[HISS] PtAg2 [P-3m1], (10-11) surface, 9.2 Å film: theoretical bandgap = 0.0 eV